DFT results

When the reaction O-Si(OEt)3* + H2O → O-Si(OH)(OEt)2* + EtOH (co-reactant's ligand exchange; following O-H* + Si(OEt)4 → O-Si(OEt)3* + EtOH; the grafted Si is bonded to one O of the surface) on hydroxylated (101) surface of α-cristobalite SiO₂, 4.9 OH nm⁻², all single silanols (1.63 nm² cell) is calculated with r²SCAN+rVV10 (remark: the saddle covers only part of the step), the Si-O distance at the transition state (a bond that the reaction forms) is 1.80 Å, the H-O distance at the transition state (a bond that the reaction forms, shorter of two) is 1.18 Å, the H-O distance at the transition state (a bond that the reaction forms, longer of two) is 1.43 Å, the O-H distance at the transition state (a bond that the reaction breaks, shorter of two) is 1.07 Å, the O-H distance at the transition state (a bond that the reaction breaks, longer of two) is 1.24 Å and the Si-O distance at the transition state (a bond that the reaction breaks) is 1.79 Å.